Simulation summary

Cs$_{4}$CdU$_{3}$O$_{12}$ (Im$\bar{3}$m)
functional: r²SCAN
cesium 5p occupation number per atom: 5.9
VBM-referenced center of mass of the occupied Cs 5p partial DOS: -6.07 eV
cadmium 4d occupation number per atom: 10
VBM-referenced center of mass of the occupied Cd 4d partial DOS: -7.20 eV
uranium 6d occupation number per atom: 1.7
VBM-referenced center of mass of the occupied U 6d partial DOS: -3.04 eV

PbReO$_{4}$F (C2/m)
functional: r2SCAN+rVV10
lead 6s occupation number per atom: 1.9
VBM-referenced center of mass of the occupied Pb 6s partial DOS: -4.38 eV
lead 6p occupation number per atom: 0.7
VBM-referenced center of mass of the occupied Pb 6p partial DOS: -3.51 eV
rhenium 5d occupation number per atom: 3.9
VBM-referenced center of mass of the occupied Re 5d partial DOS: -4.91 eV

CaZrFe4Si4 (P4/mmm)
functional: r²SCAN
zirconium 4d occupation number per atom: 3.2
occupied Zr 4d band center relative to the Fermi level: -2.65 eV
iron 3d occupation number per atom: 6.8
occupied Fe 3d band center relative to the Fermi level: -2.85 eV
silicon 3p occupation number per atom: 3.3
occupied Si 3p band center relative to the Fermi level: -3.63 eV

LaY$_{2}$Cu$_{2}$Ga$_{2}$ (R$\bar{3}$m)
functional: r²SCAN
copper 3d occupation number per atom: 9.7
occupied Cu 3d band center relative to the Fermi level: -3.13 eV
gallium 4s occupation number per atom: 1.2
occupied Ga 4s band center relative to the Fermi level: -6.42 eV
gallium 4p occupation number per atom: 2.7
occupied Ga 4p band center relative to the Fermi level: -1.81 eV

Y2Ni2Ga7Ge (I4mm)
functional: r²SCAN
yttrium 4d occupation number per atom: 2.3
occupied Y 4d band center relative to the Fermi level: -2.97 eV
nickel 3d occupation number per atom: 8.9
occupied Ni 3d band center relative to the Fermi level: -2.51 eV
gallium 4s occupation number per atom: 1.1
occupied Ga 4s band center relative to the Fermi level: -6.80 eV

Ra2AmReO6 (Fm-3m)
functional: r²SCAN
oxygen 2p occupation number per atom: 5.0
occupied O 2p band center relative to the Fermi level: -4.45 eV

BaNi2V2O8 (R-3)
functional: r2SCAN+U
oxygen 2p occupation number per atom: 4.9
VBM-referenced center of mass of the occupied O 2p partial DOS: -2.54 eV

W$_{2}$Rh$_{9}$Ga (P4/mmm)
functional: r²SCAN
gallium 4p occupation number per atom: 2.1
occupied Ga 4p band center relative to the Fermi level: -3.87 eV